First-principles data

Crystal; Symmetry; Functional; T_c (anisotropic Eliashberg, r2SCAN) [K]
γ-TiCu; P4/nmm; anisotropic Eliashberg theory in r²SCAN; 0.0
MgZr5N6; C2/m, #12; anisotropic Eliashberg theory in r²SCAN; 7.0
Sc3SbSe2; P-3m1, #164; anisotropic Eliashberg theory in r²SCAN; 1.8
Ho3Pt4; R-3, #148; anisotropic Eliashberg theory in r²SCAN; 0.0
Sc2Ni12P7; P-6; anisotropic Eliashberg theory in r²SCAN; 0.2
Sc2Zn3Ga3; Pmmm; anisotropic Eliashberg theory in r²SCAN; 0.1
Nb2VC2; R-3m; anisotropic Eliashberg theory in r²SCAN; 0.4
L12 Zr3In; -; anisotropic Eliashberg theory in r²SCAN; 0.5
Zr6ON; P-31c; anisotropic Eliashberg theory in r²SCAN; 0.0
ScPt2Si; Cmcm, #63; anisotropic Eliashberg theory in r²SCAN; 0.2
HfZrN2; R-3m; anisotropic Eliashberg theory in r²SCAN; 13.4
Y2NiIn2Sn4; Cmmm, #65; anisotropic Eliashberg theory in r²SCAN; 0.3
La4Ge2I3; P-3m1, #164; anisotropic Eliashberg theory in r²SCAN; 0.0
Tm6RuZn5; Cmmm; anisotropic Eliashberg theory in r²SCAN; 0.2
TiNbB2; Amm2; anisotropic Eliashberg theory in r²SCAN; 0.1
Hf3CSb; Cmcm, #63; anisotropic Eliashberg theory in r²SCAN; 0.3